GLLB-SC gives beta-Si3N4 a calculated VBM–CBM gap of 7.1 eV. When Si3N4 (amorphous) is measured, the band gap is 5.0 eV (approximate value).
HSE06@PBE gives SnHfO3 [R-3] a calculated VBM–CBM gap of 3.0 eV.